First-principles data

* SrAl2ZrO6 (strontium aluminum zirconium oxide) [R32], under 6 GPa: hybrid DFT (HSE06) theoretical E_gap 5.08 eV
* MoS3SeW [P3m1], -3% (0001) biaxial strain: GFN1-xTB (tight binding) (remark: doubtful: it relaxed to a cell whose proportions differ from the given one's by over 8%) theoretical E_gap 1.04 eV
* SnZnO2 (tin zinc oxide) [P4mm]: HSE06@PBE theoretical E_gap 2.19 eV
* TaCrMo2N4 [P-6m2]: DFT (PBE) theoretical E_gap 0.00 eV
* FH2La [P4/mmm], fixed YH2F cell: DFT (PBEsol) theoretical E_gap 0.95 eV
* Ba2RuTaO6 (barium ruthenium tantalum oxide) [Fm-3m], uniaxially strained by +3% along [001]: DFT (PBE) theoretical E_gap 0.00 eV
* 3C-silicon carbide: DFT (PBE) theoretical E_gap 1.38 eV; vs measured: band gap 2.4 eV (beta)
* Mg4ZnO5 (magnesium zinc oxide) [I4/m]: HSE06@PBE theoretical E_gap 4.98 eV